At the HSE06 level, N on O's site next to Zr on La's site in hexagonal La2O3 [P-3m1] (charge +1, spin 1/2, on the O site with 6 La at a mean 2.73 Å, about C1 symmetry, nucleus: N with 1 Zr at 2.34 Å, 5 La at 2.64 to 3.26 Å and 1 O at 2.65 Å, part of the defect and with the most spin) (remark: this charge is never the stable one) shows a ¹⁴N isotropic hyperfine coupling constant of 16.6 MHz, a ¹⁴N anisotropic hyperfine constant b (A∥ = a + 2b) of 35.6 MHz, a ¹⁴N nuclear quadrupole coupling constant of 5.68 MHz, an asymmetry parameter of the electric-field-gradient (EFG) tensor of 0.17, a net spin within the atom's Voronoi cell of 0.855 electrons and a PAW-sphere s spin population of the atom of 0.017 electrons.

At the ωB97M-V//ωB97X-D3(BJ) level, the reactant complex of the gas-phase abstraction Ir(Me-amd)(CO)2 + CH3 → Ir(CH3NC(CH2)NCH3)(CO)2 + CH4 (doublet; Me-amd: N,N'-dimethylacetamidinate) (remark: not checked against measurements) shows an enthalpy change from the free reactants at 298 K of -6.6 kJ mol⁻¹.

According to harmonic transition-state theory on RPBE//rev-vdW-DF2, the reaction H2* → 2 H* on Si-terminated PtSi(011) (axes b < a < c) precovered with 15.8 Si per nm² (lateral cell area: 1.58 nm²) (remark: the surface itself rearranges; the layer rearranges into a lower form than its reference; an adsorbed state may be short-lived; the search may have missed a lower arrangement of the layer) has a 300 °C reverse rate constant per site at unit coverages, log10(k/s⁻¹) of -1.5.

At the PBEsol level, Fe-doped wurtzite AlN with Fe on 8.33% of cation sites (no applied stress, one SQS realization with cell contents Al$_{44}$Fe$_{4}$N$_{48}$) (remark: the gap is narrow, which makes responses unsure) shows an ε$_{⊥}$(0) relative to c at fixed strain of 8.96 and a static dielectric tensor component ε$_{33}$ at fixed strain of 10.68.